Relaxed structures from a DFT study of Mn substituting for Al at the Σ7 (321)[-111] symmetric tilt grain boundary in CsCl-type NiAl

They can include metastable forms and reference structures, such as a clean host or a free molecule. Learned potentials proposed many of the starting structures, and made any amorphous part.

A periodic cell (Al101MnNi102, net moment 4.4 μB), relaxed in r2SCAN with the first 30 atoms held:
204
Lattice="8.267 -6.1864 0 6.6136 6.1864 0 0 0 26.4882" pbc="T T T"
Ni 4.889 -1.065 0.619
Ni 9.85 -1.065 0.619
Al 2.415 -1.02 0.623
Al 7.375 -1.02 0.623
Al 12.336 -1.02 0.623
Ni 6.543 5.121 0.619
Al 7.396 -4.945 1.087
Al 4.09 1.241 1.087
Al 9.05 1.241 1.087
Ni 1.607 1.285 1.193
Ni 6.567 1.285 1.193
Ni 11.527 1.285 1.193
Al 2.444 1.019 24.663
Al 7.404 1.019 24.663
Al 12.364 1.019 24.663
Ni 3.351 -1.249 24.97
Al 5.839 -1.201 24.968
Ni 8.311 -1.249 24.97
Al 10.8 -1.201 24.968
Ni 13.272 -1.249 24.97
Al 7.493 4.985 24.968
Ni 8.145 -5.233 25.117
Ni 4.839 0.953 25.117
Ni 9.799 0.953 25.117
Ni 6.596 -3.211 26.038
Al 9.125 -3.242 26.006
Al 5.818 2.944 26.006
Al 10.779 2.944 26.006
Ni 3.29 2.975 26.038
Ni 8.25 2.975 26.038
Ni 6.433 -2.785 2.069
Ni 11.394 -2.784 2.072
Al 3.996 -2.748 2.135
Al 8.959 -2.747 2.138
Al 5.651 3.438 2.139
Ni 8.086 3.402 2.069
Al 0.77 -0.508 2.797
Ni 3.264 -0.477 2.778
Al 5.729 -0.507 2.796
Ni 8.224 -0.474 2.776
Al 10.689 -0.507 2.799
Ni 13.185 -0.477 2.775
Ni 8.146 -4.52 3.524
Ni 4.839 1.668 3.529
Ni 9.801 1.668 3.528
Al 2.373 1.666 3.557
Al 7.333 1.666 3.556
Al 12.292 1.665 3.554
Al 7.348 -2.296 4.318
Al 12.308 -2.296 4.323
Al 9.002 3.889 4.32
Ni 4.886 -2.306 4.353
Ni 9.842 -2.302 4.364
Ni 6.541 3.881 4.361
Ni 1.58 -0.097 5.074
Al 4.055 -0.091 5.091
Ni 6.538 -0.093 5.071
Al 9.014 -0.088 5.088
Ni 11.499 -0.091 5.077
Al 13.974 -0.092 5.086
Al 9.005 -4.084 5.848
Ni 6.527 -4.071 5.856
Ni 3.223 2.116 5.864
Al 5.697 2.104 5.856
Ni 8.181 2.122 5.863
Al 10.659 2.108 5.86
Ni 3.243 -1.874 6.611
Al 5.719 -1.863 6.628
Ni 8.213 -1.881 6.609
Al 10.686 -1.856 6.639
Ni 4.904 4.316 6.613
Al 7.377 4.329 6.649
Al 7.337 0.341 7.346
Ni 8.142 -5.847 7.377
Al 2.372 0.336 7.353
Ni 4.842 0.329 7.397
Ni 9.798 0.342 7.386
Al 12.294 0.345 7.357
Al 4.055 2.551 8.147
Ni 4.881 -3.593 8.19
Al 7.356 -3.641 8.152
Ni 9.836 -3.608 8.16
Ni 6.529 2.576 8.168
Al 9.01 2.555 8.153
Ni 6.609 -1.444 8.89
Ni 11.564 -1.434 8.94
Al 4.093 -1.409 8.969
Al 9.064 -1.412 8.961
Al 5.758 4.78 8.963
Ni 8.261 4.757 8.971
Al 8.968 -5.432 9.603
Al 5.667 0.713 9.632
Ni 8.097 0.736 9.608
Al 10.624 0.74 9.61
Ni 13.054 0.746 9.623
Ni 3.136 0.76 9.606
Ni 8.237 -3.142 10.425
Al 10.72 -3.142 10.438
Ni 4.944 3.022 10.399
Ni 9.892 3.015 10.421
Al 5.747 -3.076 10.491
Al 7.413 3.043 10.46
Al 7.432 -1.022 11.384
Al 12.437 -1.045 11.437
Ni 6.703 5.197 11.405
Al 2.543 -1.022 11.453
Ni 9.999 -1.01 11.476
Al 7.388 -4.991 11.741
Ni 1.579 1.222 11.728
Al 4.091 1.226 11.739
Ni 6.565 1.23 11.732
Al 9.043 1.179 11.742
Ni 11.514 1.211 11.726
Ni 5.069 -0.946 11.92
Al 9.073 -2.895 12.742
Al 4.113 -2.96 12.76
Ni 6.65 -2.959 12.803
Ni 11.543 -2.947 12.762
Ni 8.301 3.228 12.774
Mn 5.769 3.304 12.805
Ni 8.319 -5.063 13.884
Ni 5.017 1.046 13.879
Al 2.532 1.06 13.865
Al 7.482 1.053 13.876
Ni 9.978 1.09 13.884
Al 12.448 1.064 13.884
Al 5.82 -1.233 14.345
Al 10.767 -1.205 14.292
Al 7.443 4.99 14.266
Ni 3.331 -1.257 14.392
Ni 8.302 -1.255 14.48
Ni 13.233 -1.216 14.515
Ni 6.773 -3.368 15.337
Ni 3.473 2.822 15.295
Ni 8.416 2.837 15.284
Al 9.218 -3.397 15.379
Al 5.898 2.777 15.36
Al 10.857 2.78 15.389
Ni 1.671 0.502 16.007
Al 4.167 0.527 16.04
Ni 6.633 0.494 16.035
Al 9.127 0.54 16.046
Ni 11.59 0.501 16.032
Al 14.093 0.54 16.054
Al 2.568 -1.64 16.786
Ni 5.062 -1.647 16.783
Al 7.532 -1.642 16.82
Ni 10.027 -1.64 16.775
Al 12.487 -1.648 16.819
Ni 6.717 4.544 16.767
Al 5.862 -3.872 17.573
Ni 8.332 -3.862 17.609
Al 2.561 2.315 17.555
Ni 5.029 2.318 17.599
Al 7.517 2.322 17.551
Ni 9.984 2.321 17.608
Al 0.894 0.105 18.332
Ni 3.369 0.105 18.311
Al 5.85 0.106 18.344
Ni 8.327 0.116 18.319
Al 10.811 0.107 18.345
Ni 13.291 0.108 18.323
Al 4.208 -2.091 19.108
Ni 6.685 -2.103 19.114
Al 9.17 -2.087 19.107
Ni 11.644 -2.106 19.106
Al 5.864 4.095 19.103
Ni 8.34 4.083 19.097
Ni 9.968 -4.297 19.847
Al 7.498 -4.315 19.884
Al 4.191 1.869 19.876
Ni 6.663 1.892 19.851
Al 9.15 1.874 19.882
Ni 11.623 1.889 19.863
Al 2.579 -0.337 20.59
Al 7.539 -0.335 20.595
Ni 10.031 -0.325 20.649
Al 12.499 -0.339 20.595
Ni 6.725 5.86 20.643
Ni 5.073 -0.328 20.65
Ni 8.345 -2.582 21.439
Al 5.863 -2.545 21.398
Al 10.822 -2.546 21.393
Ni 5.038 3.601 21.436
Al 7.517 3.642 21.391
Ni 9.998 3.604 21.44
Al 9.131 -4.78 22.209
Ni 6.609 -4.749 22.156
Ni 3.303 1.438 22.151
Al 5.824 1.407 22.21
Ni 8.263 1.44 22.154
Al 10.783 1.405 22.215
Ni 1.834 -0.771 22.844
Ni 6.795 -0.769 22.848
Ni 11.755 -0.773 22.846
Al 4.256 -0.714 22.882
Al 9.216 -0.716 22.882
Al 5.91 5.469 22.879
Al 7.479 -3.125 23.73
Ni 4.994 -3.026 23.66
Ni 9.955 -3.025 23.658
Al 4.172 3.062 23.729
Al 9.131 3.063 23.731
Ni 6.648 3.161 23.657

A periodic cell (Al101MnNi102, net moment 4.6 μB), relaxed in r2SCAN with the first 30 atoms held:
204
Lattice="8.267 -6.1864 0 6.6136 6.1864 0 0 0 26.4882" pbc="T T T"
Ni 4.889 -1.065 0.619
Ni 9.85 -1.065 0.619
Al 2.415 -1.02 0.623
Al 7.375 -1.02 0.623
Al 12.336 -1.02 0.623
Ni 6.543 5.121 0.619
Al 7.396 -4.945 1.087
Al 4.09 1.241 1.087
Al 9.05 1.241 1.087
Ni 1.607 1.285 1.193
Ni 6.567 1.285 1.193
Ni 11.527 1.285 1.193
Al 2.444 1.019 24.663
Al 7.404 1.019 24.663
Al 12.364 1.019 24.663
Ni 3.351 -1.249 24.97
Al 5.839 -1.201 24.968
Ni 8.311 -1.249 24.97
Al 10.8 -1.201 24.968
Ni 13.272 -1.249 24.97
Al 7.493 4.985 24.968
Ni 8.145 -5.233 25.117
Ni 4.839 0.953 25.117
Ni 9.799 0.953 25.117
Ni 6.596 -3.211 26.038
Al 9.125 -3.242 26.006
Al 5.818 2.944 26.006
Al 10.779 2.944 26.006
Ni 3.29 2.975 26.038
Ni 8.25 2.975 26.038
Ni 6.429 -2.782 2.07
Ni 11.389 -2.782 2.07
Al 3.993 -2.744 2.139
Al 8.953 -2.744 2.139
Al 5.646 3.443 2.139
Ni 8.083 3.405 2.071
Al 0.765 -0.501 2.798
Ni 3.261 -0.469 2.777
Al 5.724 -0.502 2.797
Ni 8.221 -0.469 2.776
Al 10.685 -0.502 2.798
Ni 13.181 -0.469 2.777
Ni 8.14 -4.512 3.53
Ni 4.833 1.675 3.53
Ni 9.793 1.675 3.529
Al 2.365 1.674 3.559
Al 7.325 1.674 3.558
Al 12.285 1.674 3.558
Al 7.338 -2.286 4.32
Al 12.298 -2.286 4.321
Al 8.991 3.901 4.32
Ni 4.872 -2.293 4.362
Ni 9.832 -2.292 4.363
Ni 6.525 3.894 4.363
Ni 1.566 -0.08 5.075
Al 4.043 -0.078 5.094
Ni 6.526 -0.08 5.073
Al 9.003 -0.078 5.093
Ni 11.486 -0.08 5.074
Al 13.963 -0.078 5.094
Ni 6.516 -4.056 5.862
Al 8.993 -4.069 5.863
Ni 3.209 2.131 5.864
Al 5.685 2.117 5.861
Ni 8.169 2.132 5.861
Al 10.646 2.118 5.862
Ni 3.235 -1.862 6.612
Ni 8.195 -1.862 6.612
Al 5.707 -1.844 6.637
Al 10.668 -1.844 6.638
Ni 4.89 4.323 6.614
Al 7.362 4.344 6.639
Al 7.316 0.361 7.348
Al 12.276 0.36 7.348
Ni 8.128 -5.836 7.402
Ni 9.782 0.35 7.402
Al 2.356 0.361 7.352
Ni 4.823 0.351 7.403
Al 8.996 2.57 8.149
Ni 4.862 -3.578 8.191
Al 7.343 -3.616 8.151
Ni 9.823 -3.578 8.191
Al 4.036 2.569 8.153
Ni 6.515 2.607 8.187
Ni 6.596 -1.416 8.915
Ni 11.555 -1.419 8.918
Ni 8.248 4.771 8.922
Al 4.075 -1.385 8.972
Al 9.036 -1.385 8.974
Al 5.73 4.803 8.977
Al 8.952 -5.443 9.634
Al 5.643 0.74 9.636
Al 10.603 0.74 9.632
Ni 3.108 0.792 9.603
Ni 8.065 0.793 9.598
Ni 13.024 0.792 9.596
Ni 8.212 -3.144 10.417
Ni 4.903 3.044 10.418
Ni 9.864 3.037 10.413
Al 10.684 -3.052 10.492
Al 5.725 -3.045 10.488
Al 7.38 3.132 10.482
Al 2.498 -1.011 11.423
Al 7.453 -1.008 11.427
Al 12.409 -1.011 11.423
Al 7.363 -4.975 11.716
Al 4.06 1.215 11.731
Al 9.022 1.208 11.724
Ni 1.588 1.253 11.731
Ni 6.548 1.263 11.725
Ni 11.507 1.259 11.725
Ni 6.707 5.233 11.846
Ni 5.057 -0.94 11.894
Ni 10.016 -0.948 11.868
Ni 6.602 -2.967 12.796
Ni 11.547 -2.969 12.817
Al 4.076 -2.937 12.764
Al 9.027 -2.94 12.771
Ni 8.256 3.218 12.792
Al 5.721 3.252 12.766
Ni 8.312 -5.169 13.839
Al 2.526 1.029 13.884
Al 7.489 1.037 13.865
Al 12.45 1.02 13.864
Ni 5.019 1.068 13.867
Ni 9.977 1.072 13.863
Al 5.813 -1.236 14.337
Al 7.47 4.941 14.329
Ni 3.338 -1.28 14.445
Ni 13.259 -1.279 14.447
Ni 8.282 -1.246 14.407
Al 10.764 -1.237 14.351
Ni 6.776 -3.407 15.314
Mn 9.247 -3.424 15.316
Ni 3.524 2.793 15.309
Ni 8.45 2.786 15.318
Al 10.883 2.749 15.384
Al 5.935 2.751 15.383
Ni 1.699 0.444 16.036
Al 4.192 0.503 16.044
Ni 6.658 0.475 16.022
Al 9.152 0.503 16.041
Ni 11.62 0.48 16.025
Al 14.124 0.516 16.037
Al 2.596 -1.676 16.809
Ni 5.091 -1.671 16.777
Al 7.57 -1.678 16.778
Ni 10.058 -1.655 16.805
Al 12.518 -1.662 16.806
Ni 6.74 4.514 16.783
Al 2.568 2.293 17.536
Al 5.885 -3.894 17.564
Ni 8.355 -3.892 17.606
Ni 5.043 2.299 17.604
Al 7.536 2.289 17.567
Ni 10 2.297 17.61
Al 0.909 0.081 18.342
Ni 3.385 0.088 18.317
Al 5.87 0.084 18.336
Ni 8.344 0.084 18.316
Al 10.832 0.089 18.343
Ni 13.312 0.091 18.319
Al 4.225 -2.108 19.106
Ni 6.703 -2.123 19.094
Al 9.183 -2.109 19.108
Ni 11.657 -2.125 19.101
Al 5.875 4.077 19.108
Ni 8.352 4.059 19.109
Ni 9.981 -4.315 19.845
Al 7.51 -4.331 19.879
Al 4.199 1.854 19.876
Ni 6.671 1.871 19.854
Al 9.16 1.85 19.884
Ni 11.632 1.873 19.854
Al 2.59 -0.352 20.593
Al 7.548 -0.353 20.592
Al 12.51 -0.352 20.592
Ni 5.08 -0.338 20.644
Ni 10.043 -0.341 20.65
Ni 6.736 5.845 20.647
Al 5.871 -2.556 21.39
Ni 8.352 -2.597 21.436
Al 10.83 -2.56 21.391
Ni 5.042 3.59 21.433
Al 7.522 3.627 21.395
Ni 10.005 3.589 21.436
Ni 6.615 -4.758 22.154
Al 9.136 -4.79 22.21
Ni 3.308 1.428 22.154
Al 5.829 1.396 22.212
Ni 8.269 1.427 22.158
Al 10.789 1.396 22.215
Ni 1.838 -0.78 22.844
Ni 6.798 -0.78 22.845
Ni 11.759 -0.781 22.844
Al 4.26 -0.727 22.878
Al 9.22 -0.727 22.879
Al 5.913 5.46 22.878
Al 7.482 -3.128 23.729
Ni 4.998 -3.028 23.657
Ni 9.957 -3.03 23.657
Al 4.175 3.058 23.729
Al 9.135 3.059 23.729
Ni 6.65 3.156 23.659

A periodic cell (Al101MnNi102, net moment 4.5 μB), relaxed in r2SCAN with the first 30 atoms held:
204
Lattice="8.267 -6.1864 0 6.6136 6.1864 0 0 0 26.4882" pbc="T T T"
Ni 4.889 -1.065 0.619
Ni 9.85 -1.065 0.619
Al 2.415 -1.02 0.623
Al 7.375 -1.02 0.623
Al 12.336 -1.02 0.623
Ni 6.543 5.121 0.619
Al 7.396 -4.945 1.087
Al 4.09 1.241 1.087
Al 9.05 1.241 1.087
Ni 1.607 1.285 1.193
Ni 6.567 1.285 1.193
Ni 11.527 1.285 1.193
Al 2.444 1.019 24.663
Al 7.404 1.019 24.663
Al 12.364 1.019 24.663
Ni 3.351 -1.249 24.97
Al 5.839 -1.201 24.968
Ni 8.311 -1.249 24.97
Al 10.8 -1.201 24.968
Ni 13.272 -1.249 24.97
Al 7.493 4.985 24.968
Ni 8.145 -5.233 25.117
Ni 4.839 0.953 25.117
Ni 9.799 0.953 25.117
Ni 6.596 -3.211 26.038
Al 9.125 -3.242 26.006
Al 5.818 2.944 26.006
Al 10.779 2.944 26.006
Ni 3.29 2.975 26.038
Ni 8.25 2.975 26.038
Ni 6.431 -2.78 2.07
Ni 11.392 -2.78 2.071
Al 3.995 -2.743 2.137
Al 8.956 -2.742 2.139
Al 5.649 3.444 2.138
Ni 8.085 3.406 2.069
Al 0.766 -0.5 2.797
Ni 3.263 -0.468 2.775
Al 5.727 -0.499 2.797
Ni 8.223 -0.467 2.776
Al 10.687 -0.501 2.797
Ni 13.183 -0.468 2.776
Ni 8.142 -4.509 3.528
Ni 4.836 1.677 3.528
Ni 9.796 1.676 3.527
Al 2.367 1.675 3.557
Al 7.328 1.676 3.557
Al 12.288 1.675 3.556
Al 7.342 -2.282 4.319
Al 12.303 -2.283 4.321
Al 8.995 3.903 4.318
Ni 4.875 -2.289 4.36
Ni 9.836 -2.29 4.365
Ni 6.531 3.897 4.362
Ni 1.569 -0.077 5.074
Al 4.047 -0.076 5.09
Ni 6.53 -0.075 5.074
Al 9.009 -0.074 5.093
Ni 11.492 -0.077 5.072
Al 13.969 -0.075 5.092
Ni 6.523 -4.052 5.855
Al 9 -4.066 5.863
Ni 3.215 2.133 5.855
Al 5.693 2.124 5.861
Ni 8.174 2.135 5.861
Al 10.652 2.119 5.859
Ni 3.243 -1.863 6.608
Ni 8.204 -1.858 6.611
Al 5.716 -1.843 6.632
Al 10.676 -1.84 6.638
Ni 4.898 4.332 6.618
Al 7.367 4.345 6.638
Al 2.366 0.365 7.346
Al 7.327 0.368 7.346
Al 12.285 0.367 7.344
Ni 8.141 -5.839 7.402
Ni 4.833 0.353 7.392
Ni 9.792 0.355 7.403
Al 7.357 -3.612 8.143
Al 4.044 2.574 8.134
Al 9.007 2.573 8.149
Ni 4.874 -3.578 8.188
Ni 9.835 -3.572 8.195
Ni 6.527 2.615 8.196
Ni 6.611 -1.412 8.902
Ni 11.567 -1.411 8.91
Ni 8.261 4.776 8.91
Al 4.085 -1.382 8.959
Al 9.05 -1.379 8.975
Al 5.727 4.813 8.999
Al 8.967 -5.444 9.635
Al 5.66 0.728 9.629
Al 10.625 0.733 9.641
Ni 3.126 0.807 9.591
Ni 8.079 0.801 9.597
Ni 13.04 0.822 9.581
Ni 8.227 -3.144 10.411
Ni 4.91 2.981 10.377
Ni 9.87 3.047 10.406
Al 5.739 -3.031 10.483
Al 10.718 -3.022 10.5
Al 7.382 3.169 10.505
Al 2.52 -1.003 11.402
Al 7.467 -1.005 11.412
Mn 12.488 -0.999 11.495
Al 7.383 -4.981 11.711
Al 4.077 1.203 11.726
Al 9.03 1.223 11.719
Ni 1.615 1.277 11.722
Ni 6.563 1.264 11.722
Ni 11.512 1.296 11.723
Ni 5.081 -0.94 11.912
Ni 10.014 -0.94 11.854
Ni 6.804 5.281 12.031
Al 5.736 3.255 12.743
Ni 6.622 -2.964 12.796
Ni 11.561 -3.009 12.828
Al 4.09 -2.926 12.765
Al 9.045 -2.933 12.76
Ni 8.28 3.218 12.818
Al 12.459 1 13.847
Ni 8.328 -5.116 13.865
Al 2.53 0.998 13.864
Al 7.495 1.017 13.864
Ni 5.022 1.064 13.868
Ni 9.981 1.067 13.858
Al 5.824 -1.243 14.347
Al 10.782 -1.238 14.321
Ni 13.256 -1.299 14.42
Al 7.478 4.935 14.388
Ni 3.346 -1.294 14.457
Ni 8.303 -1.288 14.452
Ni 6.787 -3.42 15.313
Ni 3.479 2.768 15.328
Ni 8.441 2.77 15.331
Al 9.227 -3.444 15.379
Al 5.915 2.74 15.38
Al 10.878 2.738 15.382
Ni 1.695 0.473 16.032
Al 4.189 0.497 16.047
Ni 6.656 0.471 16.024
Al 9.151 0.497 16.041
Ni 11.615 0.473 16.016
Al 14.105 0.495 16.039
Al 2.584 -1.676 16.811
Ni 5.08 -1.681 16.778
Al 7.545 -1.678 16.801
Ni 10.039 -1.677 16.77
Al 12.503 -1.673 16.797
Ni 6.724 4.507 16.783
Al 5.878 -3.902 17.566
Ni 8.343 -3.897 17.606
Al 2.57 2.288 17.57
Ni 5.036 2.294 17.61
Al 7.529 2.285 17.57
Ni 9.996 2.292 17.611
Al 0.902 0.078 18.342
Ni 3.38 0.083 18.323
Al 5.863 0.079 18.338
Ni 8.34 0.08 18.317
Al 10.824 0.078 18.335
Ni 13.301 0.081 18.318
Al 4.218 -2.114 19.108
Ni 6.694 -2.128 19.102
Al 9.178 -2.114 19.104
Ni 11.654 -2.126 19.102
Al 5.87 4.072 19.11
Ni 8.347 4.057 19.11
Al 7.502 -4.339 19.881
Ni 9.972 -4.319 19.857
Al 9.156 1.847 19.884
Al 4.195 1.85 19.884
Ni 6.666 1.866 19.858
Ni 11.627 1.866 19.853
Al 2.586 -0.356 20.595
Al 7.546 -0.357 20.593
Al 12.507 -0.356 20.593
Ni 5.079 -0.344 20.646
Ni 10.04 -0.346 20.645
Ni 6.734 5.841 20.649
Al 5.867 -2.563 21.392
Ni 8.349 -2.601 21.435
Al 10.827 -2.562 21.393
Ni 5.042 3.586 21.439
Al 7.52 3.623 21.396
Ni 10.001 3.585 21.437
Ni 6.612 -4.762 22.157
Al 9.132 -4.794 22.216
Ni 3.306 1.425 22.16
Al 5.826 1.392 22.216
Ni 8.266 1.423 22.16
Al 10.786 1.392 22.214
Ni 1.836 -0.783 22.845
Ni 6.797 -0.785 22.843
Ni 11.757 -0.784 22.844
Al 4.258 -0.731 22.878
Al 9.218 -0.731 22.877
Al 5.911 5.457 22.879
Al 7.48 -3.129 23.729
Ni 4.996 -3.03 23.658
Ni 9.956 -3.031 23.659
Al 4.174 3.058 23.73
Al 9.134 3.057 23.73
Ni 6.649 3.156 23.66

A periodic cell (Al101MnNi102, net moment 4.6 μB), relaxed in r2SCAN with the first 30 atoms held:
204
Lattice="8.267 -6.1864 0 6.6136 6.1864 0 0 0 26.4882" pbc="T T T"
Ni 4.889 -1.065 0.619
Ni 9.85 -1.065 0.619
Al 2.415 -1.02 0.623
Al 7.375 -1.02 0.623
Al 12.336 -1.02 0.623
Ni 6.543 5.121 0.619
Al 7.396 -4.945 1.087
Al 4.09 1.241 1.087
Al 9.05 1.241 1.087
Ni 1.607 1.285 1.193
Ni 6.567 1.285 1.193
Ni 11.527 1.285 1.193
Al 2.444 1.019 24.663
Al 7.404 1.019 24.663
Al 12.364 1.019 24.663
Ni 3.351 -1.249 24.97
Al 5.839 -1.201 24.968
Ni 8.311 -1.249 24.97
Al 10.8 -1.201 24.968
Ni 13.272 -1.249 24.97
Al 7.493 4.985 24.968
Ni 8.145 -5.233 25.117
Ni 4.839 0.953 25.117
Ni 9.799 0.953 25.117
Ni 6.596 -3.211 26.038
Al 9.125 -3.242 26.006
Al 5.818 2.944 26.006
Al 10.779 2.944 26.006
Ni 3.29 2.975 26.038
Ni 8.25 2.975 26.038
Ni 6.431 -2.782 2.071
Ni 11.392 -2.781 2.07
Al 3.995 -2.744 2.137
Al 8.955 -2.744 2.138
Al 5.649 3.443 2.137
Ni 8.084 3.405 2.069
Al 0.767 -0.501 2.797
Ni 3.263 -0.469 2.775
Al 5.727 -0.502 2.797
Ni 8.223 -0.469 2.776
Al 10.687 -0.502 2.797
Ni 13.184 -0.469 2.776
Ni 8.144 -4.512 3.528
Ni 4.837 1.674 3.527
Ni 9.797 1.674 3.528
Al 2.369 1.673 3.556
Al 7.329 1.673 3.556
Al 12.289 1.673 3.557
Al 7.343 -2.286 4.319
Al 12.303 -2.286 4.318
Al 8.996 3.9 4.317
Ni 4.877 -2.293 4.362
Ni 9.838 -2.293 4.362
Ni 6.531 3.894 4.36
Ni 1.572 -0.08 5.071
Al 4.05 -0.078 5.09
Ni 6.533 -0.08 5.072
Al 9.01 -0.079 5.091
Ni 11.493 -0.08 5.073
Al 13.971 -0.078 5.092
Ni 6.524 -4.057 5.859
Al 9.001 -4.07 5.859
Ni 3.217 2.13 5.859
Al 5.694 2.117 5.859
Ni 8.177 2.131 5.858
Al 10.654 2.116 5.86
Ni 3.245 -1.864 6.607
Ni 8.206 -1.864 6.611
Al 5.717 -1.845 6.634
Al 10.678 -1.845 6.636
Ni 4.898 4.323 6.608
Al 7.37 4.342 6.634
Al 2.367 0.36 7.345
Al 7.327 0.361 7.345
Al 12.288 0.36 7.347
Ni 8.141 -5.836 7.401
Ni 4.834 0.349 7.397
Ni 9.793 0.348 7.398
Al 7.355 -3.618 8.148
Al 4.047 2.568 8.145
Al 9.007 2.568 8.144
Ni 4.876 -3.579 8.19
Ni 9.833 -3.581 8.187
Ni 6.528 2.608 8.188
Ni 6.609 -1.418 8.908
Ni 11.569 -1.418 8.917
Ni 8.264 4.769 8.912
Al 4.088 -1.386 8.965
Al 9.05 -1.386 8.971
Al 5.742 4.801 8.966
Al 8.965 -5.448 9.635
Al 5.658 0.737 9.629
Al 10.617 0.739 9.627
Ni 3.118 0.79 9.594
Ni 8.079 0.792 9.596
Ni 13.041 0.792 9.597
Ni 8.225 -3.145 10.412
Ni 4.919 3.036 10.406
Ni 9.877 3.035 10.405
Al 10.701 -3.057 10.479
Al 5.74 -3.043 10.488
Al 7.395 3.145 10.486
Al 2.515 -1.013 11.424
Al 7.466 -1.008 11.417
Al 12.439 -1.012 11.417
Al 7.383 -4.971 11.722
Al 4.075 1.21 11.716
Al 9.036 1.21 11.719
Ni 1.606 1.258 11.732
Ni 6.567 1.264 11.718
Ni 11.524 1.254 11.718
Ni 10.035 -0.95 11.842
Ni 5.078 -0.94 11.913
Ni 6.733 5.249 11.901
Ni 6.623 -2.962 12.803
Ni 11.582 -2.967 12.787
Al 4.1 -2.947 12.753
Al 9.055 -2.932 12.759
Ni 8.279 3.22 12.802
Al 5.749 3.252 12.76
Ni 5.037 1.085 13.841
Ni 8.327 -5.109 13.864
Al 2.548 1.018 13.881
Al 7.499 1.024 13.863
Al 12.457 1.027 13.861
Ni 9.984 1.07 13.86
Al 10.775 -1.231 14.319
Al 7.462 4.946 14.342
Ni 3.322 -1.311 14.401
Ni 8.298 -1.284 14.443
Ni 13.256 -1.282 14.435
Al 5.808 -1.228 14.357
Ni 6.784 -3.406 15.322
Ni 3.473 2.816 15.301
Ni 8.437 2.781 15.326
Al 9.221 -3.435 15.38
Al 5.906 2.736 15.391
Al 10.874 2.748 15.381
Ni 1.653 0.475 16.021
Mn 4.181 0.501 16.034
Ni 6.683 0.476 16.026
Al 9.153 0.503 16.041
Ni 11.611 0.475 16.015
Al 14.098 0.502 16.041
Ni 5.098 -1.699 16.789
Al 7.554 -1.672 16.804
Ni 10.046 -1.674 16.772
Al 12.507 -1.664 16.804
Al 2.598 -1.648 16.792
Ni 6.731 4.512 16.776
Al 5.878 -3.902 17.568
Ni 8.346 -3.893 17.606
Al 2.58 2.277 17.55
Ni 5.042 2.314 17.622
Al 7.535 2.297 17.569
Ni 9.999 2.304 17.608
Al 0.901 0.082 18.34
Al 5.852 0.089 18.325
Ni 8.338 0.088 18.315
Al 10.821 0.084 18.336
Ni 13.299 0.088 18.322
Ni 3.373 0.084 18.357
Al 4.219 -2.111 19.111
Ni 6.695 -2.123 19.101
Al 9.181 -2.111 19.102
Ni 11.654 -2.125 19.099
Al 5.873 4.079 19.111
Ni 8.351 4.065 19.105
Al 7.504 -4.333 19.882
Ni 9.975 -4.315 19.851
Al 4.197 1.856 19.89
Ni 6.667 1.871 19.855
Al 9.156 1.852 19.882
Ni 11.627 1.869 19.857
Al 2.584 -0.353 20.603
Al 7.545 -0.353 20.589
Al 12.504 -0.354 20.593
Ni 5.08 -0.34 20.646
Ni 10.038 -0.343 20.643
Ni 6.73 5.845 20.648
Al 5.868 -2.559 21.392
Ni 8.349 -2.597 21.432
Al 10.827 -2.559 21.392
Ni 5.043 3.591 21.442
Al 7.521 3.627 21.394
Ni 10.002 3.586 21.441
Ni 6.612 -4.759 22.157
Al 9.133 -4.79 22.214
Ni 3.305 1.428 22.165
Al 5.826 1.395 22.215
Ni 8.265 1.427 22.156
Al 10.786 1.393 22.215
Ni 1.836 -0.782 22.846
Ni 6.796 -0.781 22.842
Ni 11.757 -0.782 22.845
Al 4.259 -0.728 22.878
Al 9.217 -0.729 22.877
Al 5.911 5.461 22.88
Al 7.48 -3.127 23.729
Ni 4.996 -3.03 23.659
Ni 9.956 -3.029 23.658
Al 4.174 3.059 23.731
Al 9.134 3.057 23.731
Ni 6.65 3.158 23.659
